We ran PBE on ordered Ta$_{0.4}$Nb$_{0.6}$N (space group P$\bar{6}$m2) ((0001) in-plane biaxial strain of -2.25%, no out-of-plane cell relaxation) (remark: doubtful) and found that its density of states within about 0.2 eV of the Fermi level is 0.064 states/eV per atom.
When MgZrBi$_{2}$ (space group R$\bar{3}$m) (uniaxial strain ∥ [0001]: -0.5%) is calculated with MACE-MPA-0 (machine-learned potential), the volume is 27 Å³/atom.
When PdNiSi (space group P$\bar{6}$2m) is calculated with PBE, the volume is 13 Å³/atom.
When W$_{5}$Mo$_{2}$ (space group Fmmm) (uniaxial strain ∥ [010]: +1.2%) is calculated with vdW-DF2, the calculated band gap is 0.0 eV.
We ran PBEsol on a 2D sheet of SrPbPI and found that its lowest optical phonon at the zone centre (negative if imaginary) is 50.92 cm⁻¹.
When zircon-type ScPO4 (space group I41/amd) (+2% biaxial strain in the (001) plane, other dimensions held) is calculated with PBE, the lowest optical phonon at the zone centre (negative if imaginary) is 140.4 cm⁻¹, the mean electronic relative permittivity is 3.776, the long-wavelength refractive index (mean over directions) is 1.943 and the birefringence (extraordinary less ordinary index) is 0.180.
When a 2D sheet of WZrS$_{4}$ is calculated with r²SCAN, the work function is 6.2 eV.
We ran PBE+D3(BJ) on In$_{3}$GaTeSe$_{3}$ (space group P3m1) and found that its lattice constant a is 4.049 Å, its lattice constant c is 16.59 Å, its density is 5.488 g/cm³, its mean distance to the nearest neighbour is 2.655 Å, its shortest distance from Te to its first shell of neighbours is 2.674 Å and its longest distance from Te to its first shell of neighbours is 2.674 Å.
We ran PBE on ordered Zr$_{0.25}$Ti$_{0.75}$Se$_{2}$ (space group Cmmm) and found that its density is 4.999 g/cm³, its mean distance to the nearest neighbour is 2.518 Å, its lattice constant a is 8.897 Å, its lattice constant b is 8.914 Å, its lattice constant c is 7.259 Å and its mean distance from the Se site to its 3 nearest neighbours is 2.586 Å.
When EuYRu$_{4}$Al$_{6}$ (space group P6/mmm) (shear strain of +0.75% between the [1$\bar{1}$00] and [0001] directions) is calculated with PBEsol, the density of states within about 0.4 eV of the Fermi level is 1.075 states/eV per atom, the spin polarisation near the Fermi level is 25.60 %, the largest spin moment on one atom is 6.423 μB, the energy relative to the unstrained cell is 0.211 meV/atom and the shear stress is 0.533 GPa.
We ran PET-OMat-S (machine-learned potential) on Fe$_{2}$CoMn (space group Imm2) and found that its volume is 10 Å³/atom.
When SnSi$_{2}$Ge$_{3}$ (space group P3m1) ((11$\bar{2}$0) in-plane biaxial strain of -2.4%, no out-of-plane cell relaxation) is calculated with PET-OMat-S (machine-learned potential), the energy relative to the unstrained cell is 13.87 meV/atom and the mean in-plane stress, positive in tension is -3.970 GPa.